First-principles data

Calculations on a (0001) slab of ilmenite-type SnMgO3 (top layer Mg, then 3 O, from the bulk band edges) with r2SCAN yield an E_vac − E_VBM of 6.2 eV. Calculations on a (010) slab of WCaON2 (space group No. 26) (top layer O, then Ca, from the bulk band edges) with r2SCAN yield a CBM depth below vacuum of 3.3 eV. Calculations on a nitrogen antisite on the sulfur site (NS) in 2H beta-CuSCN (in equilibrium with the phases into which the crystal would decompose) with r²SCAN with HSE06 band edges yield a charge-state 0 formation energy (E_F at the VB maximum) of 0.65 eV and a charge-state -1 formation energy (E_F at the VB maximum) of 1.61 eV. With HSE06, we obtain for O vacancy in Ca2Zr3O8 (space group C2/m) (site 4i at 0.4 0 0.57) (remark: further charges may be stable) a (+/2+) charge transition level above the VBM of 3.60 eV, a (+/2+) charge transition level below the CBM of 1.79 eV, a (0/+) charge transition level above the VBM of 4.47 eV and a (0/+) charge transition level below the CBM of 0.93 eV. Calculations on a carbon substitutional paired with a carbon substitutional (CGe–CGe) in Ge-I with HSE06 (remark: another spin is within 0.1 eV) yield a total magnetization for charge state q = -2 of 0 μ_B. Calculations on a (111) slab of Cr4NiCuSe8 (space group No. 216) (top layer Cr, then Cu) with r2SCAN yield an E_vac − E_F of 3.9 eV. With r2SCAN, we obtain for a (100) slab of beta-TaON (space group No. 14) (top layer O, then Ta, from the bulk band edges) an E_vac − E_VBM of 7.3 eV. Calculations on a (001) slab of tetragonal MoFeSr2O6 (space group No. 87) (top layer Sr2O2, then FeMoO4) with r2SCAN yield an E_vac − E_F of 1.8 eV.